Computed values

A (110)-cut slab of NbRh$_2$Al$_3$ (about 8 Å thick (on the ordered crystal's own axes), with Ti for the outermost Al) was studied in r²SCAN, where its work function equals 4.6 eV.
A (110)-oriented surface of HfZrAg (P4/mmm) (9.0 Å film) was studied in r2SCAN+SOC, where its work function equals 3.8 eV.